MACE-MPA-0 (machine-learned potential) run on hexagonal molybdenum diarsenide [P-6m2] (remark: doubtful: it relaxed to a cell whose proportions differ from the given one's by over 8%; without LO-TO splitting) finished: ω_max(Γ) = 252 1/cm
DFT-PBEsol run on rhombohedral SrPtH2 [R-3m] finished: softest optical mode frequency at q = 0 (negative if unstable) = 89.27 1/cm
DFT-HSE06 run on trigonal Hf2SnSe4Te2 [P3m1] finished: near-Fermi-level density of states (DOS, window half-width ≈ 0.2 eV) = 0.115 states/eV per atom
DFT (LDA) run on orthorhombic Zr2Zn2Al3In [Fmmm] (remark: doubtful: it includes the strain energy of another functional's geometry) finished: formation energy per atom = -0.44 eV per atom
WC run on monoclinic Mo3Ag [P2/m] finished: softest optical mode frequency at q = 0 (negative if unstable) = 55.78 1/cm
DD-RSH-CAM run on cubic barium oxide [F-43m] finished: calculated E_g^dir = 6.286 eV [experiment: BaO (NaCl type, Fm-3m): smallest direct gap = 3.98 eV (single crystal, 2 K, direct gap at X point)]
DFT-HSE06 run on trigonal Al2B [P-3m1] finished: near-Fermi-level density of states (DOS, window half-width ≈ 0.2 eV) = 0.242 states/eV per atom
DFT-HSE06 run on Pb4SnS4Se [R3m] finished: volume per atom = 26.7 A^3/atom
HSEsol run on CrAu5 [Cmmm], -2.25% biaxial strain in the (001) plane, other dimensions held finished: calculated bandgap energy = 0.00 eV
PBEsol+SOC run on trigonal AlBPSb [P3m1] finished: formation energy per atom = -0.05 eV per atom
vdW-DF-cx run on TlInZnSiTe4 [I222] finished: volume per atom = 29.1 A^3/atom
DFT-PBEsol run on monoclinic Ca3CoC4 [C2/m], (100) biaxial strain, ε = -0.5% finished: softest optical mode frequency at q = 0 (negative if unstable) = 82.24 1/cm
SCAN run on Hf3ZrSn2C2 [P3m1] finished: near-Fermi-level density of states (DOS, window half-width ≈ 0.2 eV) = 0.362 states/eV per atom
DFT-PBEsol run on trigonal YGaN2 [P3m1] finished: bulk modulus = 129 GPa
PET-MAD-S 1.6 (machine-learned potential) run on hexagonal Au5Cd [P-62m] (remark: without LO-TO splitting) finished: ω_max(Γ) = 134 1/cm
DFT-PBEsol run on trigonal SnGe7Si4 [P3m1] finished: c44 = 38.12 GPa, Voigt-Reuss-Hill Poisson ratio ν_VRH = 0.240, Vickers hardness (empirical model) = 6.792 GPa, aggregate compressional wave velocity V_P = 5.400 km s⁻¹, polycrystalline transverse sound velocity = 3.156 km s⁻¹, Debye temperature (elastic) = 368.2 K
HISS run on In2Ga4AsP3Sb2 [C2] finished: volume per atom = 24.7 A^3/atom
DFT-HSE06 run on orthorhombic CoCuIn2 [Imm2] (remark: doubtful: the cell isn't fully relaxed) finished: volume per atom = 18.1 A^3/atom
LDA+SOC run on 2H-tungsten disulfide [P63/mmc] finished: calculated E_g^dir = 1.625 eV [experiment: smallest direct gap = 1.98 eV (300 K, A exciton transition energy, exciton binding not added)]
SevenNet-0 (machine-learned potential) run on cubic MgGaPd2 [Fm-3m] finished: softest optical mode frequency at q = 0 (negative if unstable) = 71.28 1/cm
SevenNet-0 (machine-learned potential) run on trigonal CaGeSeO6 [P312] (remark: without LO-TO splitting) finished: ω_max(Γ) = 706 1/cm
DFT-PBEsol run on cubic Hg3PbS4 [P-43m] finished: formation energy per atom = -0.19 eV per atom
DFT-r2SCAN run on tetragonal SrMgSi [P42/mmc] finished: D_calc = 2.583 g cm⁻³, mean nearest-neighbour (NN) spacing = 3.081 Å, unit cell dimension a = 5.028 Å, c lattice constant = 7.121 Å, average of the 4 shortest interatomic distances from the Mg site = 3.081 Å
DFT-r2SCAN run on KCN [Pnma] (remark: without LO-TO splitting) finished: ω_max(Γ) = 2142 1/cm
vdW-DF run on trigonal Sc2Tl2SSe3 [P3m1] (remark: doubtful: it includes the strain energy of another functional's geometry) finished: formation energy per atom = -1.42 eV per atom
PET-OMAD-S (machine-learned potential) run on CrB-type vanadium monoboride [Cmcm], +2.4% biaxial strain parallel to (100), zero out-of-plane strain finished: softest optical mode frequency at q = 0 (negative if unstable) = 263.3 1/cm
DFT-PBEsol run on La2CdSi [Pmmm] finished: aggregate compressional wave velocity V_P = 3.674 km s⁻¹, polycrystalline transverse sound velocity = 1.923 km s⁻¹, Debye temperature (elastic) = 215.9 K
DFT-PBEsol run on tetragonal K5RbOTe2 [I4mm] finished: volume per atom = 33.5 A^3/atom
PET-MAD-S 1.6 (machine-learned potential) run on PtSeO4 [I-4] finished: c44 = 29.59 GPa, Voigt-Reuss-Hill Poisson ratio ν_VRH = 0.229, aggregate compressional wave velocity V_P = 3.961 km s⁻¹, polycrystalline transverse sound velocity = 2.350 km s⁻¹, Debye temperature (elastic) = 326.4 K
DFT-r2SCAN run on tetragonal BeAg2TiSe4 [I-4] finished: formation energy per atom = -0.71 eV per atom
SevenNet-0 (machine-learned potential) run on tetragonal Ga4GeSb2Se [I-42m] finished: formation energy per atom = -0.21 eV per atom
DFT-HSE06 run on HfNb2O7 [Pa-3] finished: calculated E_g^dir = 5.286 eV